DFT results

Ga vacancy-H complex in the near-interface region of Al₂SiO₅ on (0001) GaN, 3.5 Å into the GaN from interface 1, the Ga face, (0001), of GaN against Al2SiO5 by r²SCAN (remark: one site in one model; the defect moves or rebonds away from this site; includes a wider rearrangement of the stack; not checked against measurements) => ΔE(passivation) with H₂ molecules as the source or sink of atoms, for ε_F at midgap in GaN (negative values exothermic) -2.13 eV
solution-phase Si-Si bond oxidation of SiH(SiH₃)₂-SiH₃ (Si cluster model, oxidizer: H₂O₂, solvent: water), 6 further explicit waters, etchant at 1 mol/L, multistep oxidation by ωB97M-V/SMD//B3LYP-D4 (remark: this method missed its lab check) => gas-phase electronic energy term in the Gibbs free energy barrier ΔG‡ at 25 °C 88.9 kJ mol⁻¹, solvation contribution to the Gibbs free energy of activation (implicit solvent, 25 °C) -17.5 kJ mol⁻¹, zero-point correction to the Gibbs free energy barrier at 25 °C -1.4 kJ mol⁻¹, thermal enthalpy part of the Gibbs energy barrier at 25 °C -0.6 kJ mol⁻¹, ΔG‡ − ΔH‡ at 25 °C (entropic term, −TΔS‡) 53.2 kJ mol⁻¹
abstraction SiCl(CH₃)₃(g) + SiCl₃(g) → Si(CH₃)₃(g) + SiCl₄(g) by ωB97X-D3(BJ) => Si–Cl bond distance (reacting bond, first reactant) 2.08 angstrom, Mayer bond order of the reacting Si-Cl bond in the first reactant 1.09, Hirshfeld atomic charge on silicon in reactant 1 0.39 e
Ir(acac)(CO)2 adsorbed on Ir(111) precovered with 5.0 C2H5 per nm², 1.61 nm² cell, acac: acetylacetonate by rev-vdW-DF2 => shortest Ir(adsorbate)–Ir(surface) bond length 2.68 angstrom, nearest surface Ir distance from adsorbate C 1.94 angstrom, longest C-C bond length in the adsorbate 1.50 angstrom, internal Ir-O bond length of the adsorbate 2.06 angstrom, longest C-O bond length in the adsorbate 1.29 angstrom, internal Ir-C bond length of the adsorbate 2.05 angstrom
slab of Pca2_1 Hf₀.₅Zr₀.₅O₂(111) in contact on both sides with the (111) surface of short-circuited rhodium electrodes, 10 cation planes thick, ordered alloy, fcc Rh strained to fit the film, abrupt single-domain model, polarization counted from cubic fluorite by PBEsol with a finer k-mesh on r2SCAN+rVV10 geometries (remark: the same calculation in HSE06 missed its lab check) => electron Schottky barrier height with polarization pointing away from the interface 1.81 eV, electron SBH at the interface on the head side of the polarization vector 1.90 eV, hole SBH at the interface on the tail side of the polarization vector 2.21 eV, hole Schottky barrier height with polarization pointing toward the interface 2.13 eV
CdTe (space group F-43m), Na on Cd's site at the Cd core of the 30° Shockley partial, Burgers vector 1/6⟨112⟩, line along ⟨110⟩, glide plane (111), core structure: glide set, unreconstructed, one defect per 18.5 Å of line by r²SCAN (remark: this method missed its lab check in Si; includes the potential of a charged line, which depends on the cell) => defect–dislocation binding energy for q = -1, positive for attraction 0.69 eV
bismuth(III) telluride (space group No. 166), (0001) surface, tetradymite structure, 21.0 Å slab, relaxed in the 1×1 cell, cut between atomic planes 2.97 Å apart, with Te outermost on both sides by r2SCAN+rVV10 (remark: may be a surface state) => energy to raise an electron from the highest filled state to the vacuum level 5.32 eV
otherwise clean (110)-oriented GaAs surface, reaction CH3* + H* → CH4(g) (recombinative desorption) at two bonded surface atoms (Ga-CH3 and Bi-H), 1.35 nm² cell by transition-state theory on HSE06-D3(BJ)//r2SCAN+rVV10 (remark: r2SCAN+rVV10 missed its lab check on barriers) => log10 of k in 1/s for the activated step at a temperature of 400 °C 5.7, log10 of k in 1/s for the activated step at a temperature of 550 °C 7.0, log10 of k in 1/s for the activated step at a temperature of 700 °C 7.9